DFT results

[PBEsol + defect scattering theory] Al₃Ru₂ in I4/mmm, no. 139, Al interstitial (Alᵢ) (remark: not checked against measurements; may not be converged with the cell's size; a host atom left its site as it relaxed): average residual resistivity per at.% over crystal directions, dilute limit = 24.9 μΩ cm per at.%
[scalar-relativistic r2SCAN] K–Tc pair (neutral atoms, isolated), lowest electronic state found, unrestricted calculation: S² expectation value at an internuclear distance of 2 Å = 6.04, S² expectation value at an internuclear distance of 2.2 Å = 6.09, S² expectation value at an internuclear distance of 2.4 Å = 6.14, S² expectation value at an internuclear distance of 2.6 Å = 6.15
[RPBE on r2SCAN+rVV10 geometries] a shorted capacitor of polar (Pca21) HfO2 (001) between V-ended VN(111) electrodes, 8 cation planes thick, rock-salt VN strained to fit the film, abrupt single-domain model, polarization counted from cubic fluorite (remark: the same calculation in r2SCAN+rVV10 missed its lab check; includes any change in the interface's bonding): ΔΦB for electrons (P away from electrode − P toward electrode) = -0.31 eV
[PBE0-D3(BJ)//ωB97X-D3(BJ)] gas-phase reaction Hf(CH3)2Cp2 + cyclo[OSiH2OSiH2OSiH2] → Hf(OSiH2OSiH2OSiH2CH3)(CH3)Cp2, second reactant: a molecular model of a siloxane ring of three Si; surface modeled: silica (remark: not checked against measurements): enthalpy barrier at 298 K with respect to the free reactants on the singlet potential energy surface = 68.9 kJ mol⁻¹
[r2SCAN+rVV10] bare (0001)-oriented ruthenium surface, surface Ru atom (bonded to 9 Ru, and to W of the adsorbate; level with the adsorbate-free surface's top heavy atom; one of 2 alike) beside the adsorbed product of the step WCl4* → WCl3* + Cl* (earlier: WCl5 dissociates at its bond to Cl), areal coverage of 0.99 per square nanometer (remark: the product may have lower forms): shortest Ru–Ru bond length = 2.55 Å, longest Ru–Ru bond length = 2.92 Å, Ru–W bond length to the adsorbate = 2.43 Å
[B3LYP-D4/C-PCM with no outer waters] aqueous [Sn(C₆H₄O₂)(OH)₂(H₂O)₂] complex, octahedral, singlet, ligand bound by 2 phenolic O; ligand, in any protonation state: catecholate: shortest bond length from Sn to the ligand's phenolic O = 2.064 Å, longest bond length from Sn to the ligand's phenolic O = 2.069 Å, length of the Sn–O(H) bond = 2.011 Å, Sn–Ow bond distance = 2.258 Å
[HSE06 + Boltzmann transport with a constant mean free path] SrGaGe in P63/mmc, r2SCAN structure (remark: not checked against measurements): transverse ordinary magnetoresistance Δρ/ρ0 (three-axis mean, B × mean free path = 100 T·nm) = 0.68 %, transverse ordinary magnetoresistance Δρ/ρ0 (three-axis mean, B × mean free path = 1000 T·nm) = 31 %, orbital Δρ∥/ρ0 averaged over three axes at Bℓ = 100 T·nm = 0.26 %, orbital Δρ∥/ρ0 averaged over three axes at Bℓ = 1000 T·nm = 11 %
[PBEsol (partly with r2SCAN force constants) + T-matrix] wurtzite ZnO in P63mc, F on O's site, charge +1 (remark: not checked against measurements; the defect's scattering is probably a little low; a weak resonance can come from the cell's size): phonon-scattering resonance frequency f_res = 5.4 THz